Computed values

methylated amorphous SiO2 (a model of SiOCH), with 2.8 Si-CH3 and 1.4 OH per nm², reaction [C4H12NSi]* + Ru(tmm)(CO)3 → [C4H12NSi]Ru(tmm)(CO)2* + CO (Ru(tmm)(CO)3 = tricarbonyl(trimethylenemethane)ruthenium) at a full inhibitor layer of bis(dimethylamino)dimethylsilane (bound by SiMe2(NMe2)2 + H* → SiC4H12N* + C2H7N; 0.7 per nm²), 1.45 nm² cell, gas at 10 Pa by transition-state theory on rev-vdW-DF2//r2SCAN+rVV10 (remark: not checked against measurements; an unconfirmed saddle; one patch of a glass that a learned potential made; the slab may have a lower form; with estimated vibrations) → log10(net TOF / s⁻¹) at 150 °C, without competing reactions -18.3, log10(net TOF / s⁻¹) at 250 °C, without competing reactions -14.9, log10(net TOF / s⁻¹) at 350 °C, without competing reactions -12.6